Computed values

## β-HfMo₂O₈ in C2/c, No. 15, Zr_Hf, substituted fraction x = 1/4
HSE06 results
remark: doubtful: it includes the strain energy of another functional's geometry
substitution energy E_sub: 0.23 eV